Calculated properties

HSE06 run on GaAlAs2 in P3m1, neutral Ga vacancy (site 1 of 3), 48-atom cell, from the pure elements (remark: doubtful: it includes the strain energy of another functional's geometry) finished: defect formation energy = 4.20 eV
r2SCAN run on WCr₄ in I4/m, no. 87, (110)-oriented surface, 4.6 Å slab finished: film thickness t from the outermost nuclear positions = 3.359 Å
r²SCAN+D3(BJ) run on selenium, film with its surfaces parallel to the (001) planes, ~11 Å thick, outermost Se replaced by S finished: work function φ = 4.84 eV
r²SCAN+SOC run on Zr₃NbTa₂Au₄ in Amm2, no. 38 (remark: doubtful: it includes the strain energy of another functional's geometry) finished: formation energy from the elements = -0.35 eV atom⁻¹
MS-PBEl run on RuCoAl₂ in Pmm2, no. 25 finished: density of states within about 0.4 eV of the Fermi energy = 0.513 states/eV per atom
r2SCAN run on MgCd₃HgO₅ in Cm, no. 8 finished: density of states within about 0.4 eV of the Fermi energy = 0.115 states/eV per atom
PBEsol run on RuTlTeO₆ in P312, no. 149 finished: c13 = 15.14 GPa, c33 = 13.30 GPa, c44 = 28.43 GPa, maximum local spin moment = 0.850 μ_B, Voigt-Reuss-Hill Poisson ratio ν_VRH = 0.205, longitudinal wave speed cL in a polycrystal = 3.448 km s⁻¹
HSE06 run on Pb₄Cd₂Se₃Te₃ in Cm, no. 8, In-for-Pb substitution (In_Pb) (site 2 of 4), 1 of 12 replaced (remark: doubtful: it includes the strain energy of another functional's geometry) finished: substitution energy = 0.51 eV